Computed values

We ran r2SCAN+rVV10 on the reaction Mg-O + NH3 → Mg-NH2 + H-O of one molecule with one Mg-O bond in amorphous CaMgSi2O6 (at one 1.97 Å bond picked for a low product, with the attacked Mg bonded to 4 O, and the leaving O to 1 Si and 2 Mg at angles of 112° and 125° to the bond, in the product) (remark: a learned potential made the glass; other bonds change too; the attacked bond doesn't fully break) and found that its Mg–O distance (attacked atom to leaving atom) is 2.05 Å, its Mg···N separation of the attacked centre and the guest molecule's N is 2.11 Å, its distance between the N of the molecule and the transferred H is 3.70 Å and its internuclear distance r from the migrating H to the leaving-group O is 0.98 Å.